CuAu-I ordered InGaAs₂ (P4̄m2), antisite In on the As sublattice, ordered alloy, lowest-energy configuration for each charge state
functional: HSE
remark: the spin is unsure; a charge isn't stable at this strain; not checked against measurements
change in defect formation energy at -2% biaxial strain in the (001) plane for charge state +1, with the Fermi level at the VBM: 128 meV